DFT results

Compound	Space group	System	expt.	Theory	Remark	Result
Bi2SeS2	P321	-	-	rev-vdW-DF2	-	mass density 6.57 g/cm3; signed distance to the hull of all other phases (positive above) 24 meV per atom
Ga$_2$Mg$_6$As$_2$Se$_5$	R$\bar{3}$m	-	-	r2SCAN+rVV10	-	magnetization M 0.00 μB per atom
Sn$_2$Cd$_3$TeI$_4$Br$_4$	P$\bar{3}$m1	-	-	r2SCAN+rVV10	-	cell volume per atom 33.1 A^3/atom
Heusler Ga$_2$IrLi	-	-	-	r2SCAN	-	mass density 10.27 g/cm3; cohesive energy per atom 4.13 eV/atom; density of states at the Fermi energy 0.356 per eV per atom
WB2O6	P21212	-	-	r2SCAN+U+rVV10	-	cell volume per atom 11.8 A^3/atom
Rb31BaLaTi7O32	P1	(010) surface	-	r2SCAN	-	E$_{surf}$ 0.43 J/m2
calcite-type AlBO$_3$	-	-	-	r2SCAN	-	theoretical smallest valence-to-conduction band separation at the same k-point 6.95 eV
intermetallic Sr$_3$LaAl$_8$	Pmma	-	-	r2SCAN	-	theoretical E$_g$ 0.00 eV
Sc$_2$BeGeS$_6$	P2$_1$/c	-	-	r2SCAN	-	magnetization M 0.00 μB per atom
AlTi$_2$GeSbTe	P$\bar{4}$m2	-	-	r2SCAN	-	bulk modulus B$_0$ 87 GPa
ordered Na$_{0.75}$Li$_{0.25}$CdAlP$_2$	P1	-	-	an optimally tuned hybrid with spin-orbit coupling	-	theoretical E$_g$ 2.41 eV
Zr$_8$MnZnCa$_6$O$_{24}$	R3	-	-	r2SCAN	-	mass density 4.63 g/cm3; signed distance to the hull of all other phases (positive above) 42 meV per atom; cohesive energy per atom 6.67 eV/atom
Sc$_2$Hf$_5$Nb$_3$C$_{10}$ (scandium hafnium niobium carbide)	C2/m	-	-	r2SCAN	-	bulk modulus B$_0$ 247 GPa
Sc$_7$Bi$_7$LaSbO$_{24}$	R3	neutral vacant bismuth site (Va$_{\mathrm{Bi}}$), μ_Bi at the Bi-rich limit	-	r2SCAN	-	energy of formation -1.01 eV
Ta$_2$CuN (tantalum copper nitride)	P6$_3$/mmc	-	-	r2SCAN	-	mass density 13.58 g/cm3; signed distance to the hull of all other phases (positive above) 315 meV per atom; cohesive energy per atom 6.61 eV/atom; density of states at the Fermi energy 0.39 per eV per atom
Bi$_2$O$_5$Te	Aem2	-	-	DD-r2SCANH with spin-orbit coupling	-	difference between the lowest direct and fundamental band gaps (E$_{dir}$ − E$_g$) in DD-r2SCANH 0.00 eV
Ag$_2$O (silver oxide)	Fd$\bar{3}$m	-	-	the study of doping limits (r2SCAN, against HSE06's band edges)	-	n-type doping limit below the conduction band minimum 0.16 eV
Sr$_3$Pr$_4$O$_9$ (strontium praseodymium oxide)	P$\bar{3}$m1	-	-	HSE06	4f levels left out	theoretical E$_g$ 5.01 eV
Ge$_3$Nb$_3$O$_{14}$	P$\bar{1}$	(010) surface plane, on: anion	-	r2SCAN	-	anion-site hydrogen adsorption energy ΔE$_{ads}$ -3.14 eV
Ba4HfTiSe4S4	Cmmm	-	-	HSE06	-	theoretical E$_g$ 0.89 eV
intermetallic HfTa$_2$MoRe$_4$	I4/mmm	-	-	r2SCAN	-	mass density 17.71 g/cm3; signed distance to the hull of all other phases (positive above) 61 meV per atom; cohesive energy per atom 7.62 eV/atom; density of states at the Fermi energy 0.24 per eV per atom
SrCa$_3$CdO$_5$ (strontium calcium cadmium oxide)	Cm	-	-	r2SCAN	-	G 66 GPa; Young's modulus 165 GPa
Na$_2$BiCu$_4$O$_8$ (sodium bismuth copper oxide)	P2/c	-	-	r2SCAN	-	theoretical E$_g$ 0.09 eV
LaCu$_4$P$_2$ (lanthanum copper phosphide)	R$\bar{3}$m	-	-	LDA	-	G 42 GPa; Young's modulus 115 GPa
Ba$_3$Ge$_2$Si$_2$Te	I$\bar{4}$2m	neutral vacant tellurium site (Va$_{\mathrm{Te}}$)	-	r2SCAN+rVV10	-	change in total supercell magnetisation on introducing a vacancy 0.16 μB
MoSi$_2$O$_7$	Cm	-	-	r2SCAN+U	-	E$_f$ -2.59 eV/atom
CsSeH	P2$_1$/m	-	CsSeH (Pm-3m): formation enthalpy = -36.7 kcal/mol (298 K)	HSE06	-	E$_f$ -0.80 eV/atom
Y$_5$Ge$_3$C	P6$_3$/mcm	(10$\bar{1}$1) surface plane	-	r2SCAN	perhaps lowered by a distortion	E$_{surf}$ 1.12 J/m2
Wadsley–Roth Nb$_9$O$_{25}$P	I$\bar{4}$	-	-	r2SCAN	-	E$_f$ -2.86 eV/atom
MgHfS$_2$ (magnesium hafnium sulfide)	P6$_3$/mmc	-	-	r2SCAN	-	bulk modulus B$_0$ 114 GPa
Al$_9$Mg$_2$LiSb$_8$Te$_4$	I222	-	-	r2SCAN+rVV10	-	G 24 GPa; Young's modulus 61 GPa
Ni3MnO4	I4/mmm	-	-	r2SCAN+U	-	E$_f$ -1.40 eV/atom